Computed values

[DFT-PBEsol] In6TeS5, sheet (remark: doubtful: the cell and its end members may not have kept one structure): mixing enthalpy ΔH_mix with respect to InTe and InS in the same 2D structure = 7.594 meV/atom
[DFT-HSE06] praseodymium(III) oxide (No. 164): net magnetic moment μ = 0.80 Bohr magnetons per atom
[DFT-PBEsol] HfTi3O8 (No. 8), neutral O vacancy (VO) (site 4 of 8), 36-atom supercell: average outward relaxation of the first-neighbor shell around the defect = -0.033 Å, largest displacement magnitude among host-lattice atoms = 0.134 Å
[DFT-PBEsol] CaZn2Sb2 (No. 164), Sn incorporated on the Sb sublattice (SnSb), site fraction 1/12: ΔE_sub = 0.66 eV
[DFT (LDA)] In2GaAlN4 (Pm), Si substituting for Ga, 1 in 4: calculated maximum gap around the Fermi energy = 0.970 eV, calculated energy gap between occupied and unoccupied states = 0.000 eV
[DFT-r2SCAN] 2H-gallium antimonide(10-10) surface, 3.7 Å thick layer: VBM depth below vacuum = 5.15 eV; vs observed: GaSb (F-43m): ionisation energy = 4.76 eV
[DFT-PBE] GaBP2 (No. 115), Cd incorporated on the Ga sublattice (CdGa), site fraction 1/8: ΔE_sub = 1.67 eV
[DFT-PBEsol] aluminum tantalate (No. 13), neutral O vacancy (VO) (next to 1 Al and 2 Ta), 24-atom supercell: average outward relaxation of the first-neighbor shell around the defect = 0.018 Å, largest displacement magnitude among host-lattice atoms = 0.085 Å